Computed values

At the ωB97X-D3(BJ) level, gaseous Co(CO)2(NO)(NH3)⁻ (doublet, in loosely held pieces, anion of: amminedicarbonyl(nitrosyl)cobalt) shows a closest Co-C distance of 1.758 Å and a closest Co-N distance of 1.711 Å.